Computed values

crystal & theory & remark & W-N distance in the transition state (breaking bond) [Å] & magnitude of the transition state's imaginary frequency (rigid slab) [cm-1] & net Bader charge on the adsorbate in the transition state [e] & zero-point correction to the forward barrier [eV] \\
\hline
the reaction W((CH3)3CN)2(CH3NCH2)(N(CH3)2)* → W((CH3)3CN)2(N(CH3)2)* + CH3NCH2* on Si-terminated tetragonal WSi2(112) & rev-vdW-DF2 & the barrier may be too low, as DFT didn't follow the whole path & 3.69 & 59 & -1.59 & -0.04 \\